Calculated properties

crystal & symmetry & functional & result & experiment \\
\hline
tetragonal ZnLi2GeS4 & I-42m & r2SCAN & calculated minimum direct band gap 2.618 eV & ZnLi2GeS4 (β, monoclinic, Pc): band gap = 3.49 eV \\
tetragonal MgZn2Rh4Ti & P4/mmm & PET-OMat-S (machine-learned potential) & elastic constant C44 87.84 GPa; Poisson's ratio (Voigt–Reuss–Hill average) 0.303; aggregate compressional wave velocity VP 5.360 km/s; vt (polycrystal) 2.848 km/s; ΘD (elastic) 390.5 K & - \\
ScTiP2 & I41/amd & PET-OMAD-S (machine-learned potential) & compression modulus 116 GPa & - \\
trigonal PtNaRbC2 & P3m1 & rSCAN & cell volume per atom 23.2 Å3/atom & - \\